Calculated properties

With transition-state theory on rev-vdW-DF2//r2SCAN+rVV10, we obtain for (tert-butyl)(dimethylamino)dimethylsilane adsorbed on methylated amorphous SiO2 as a model for SiOCH, with 2.8 Si–CH3 nm⁻² and 1.4 OH nm⁻² (1.45 nm² of surface per supercell) (remark: not checked against measurements; one patch of a glass that a learned potential made; the slab may have a lower form) an Arrhenius activation energy for molecular desorption (250 °C) of 0.72 eV, a log10 of the first-order rate constant for molecular desorption in s⁻¹ at 150 °C of 10.6 and a log10 of the first-order rate constant for molecular desorption in s⁻¹ at 250 °C of 12.2. With TASK, we obtain for W_Hf point defect close to the interface of amorphous HfO2 on amorphous InGa3Zn2O8 (at a depth of 0.6 Å in amorphous HfO2 from interface 2, 6-fold coordinated by O) (remark: one site in one model; the same calculation in HSE06 missed its lab check) a U_eff (q = +1) of 0.58 eV.